First-principles data

Crystal & Theory & Remark & lg(k$_{rev}$/s⁻¹) at 300 °C, site-normalised, unit coverages \\
\hline
the reaction Mo(C2H5)Cl4* → Mo(C2H4)Cl4* + H* on Mo(110) & harmonic transition-state theory on rev-vdW-DF2 & this method missed its lab check on barriers; only an estimate, as no saddle converged; a reactant or product has no intact minimum & 3.4 \\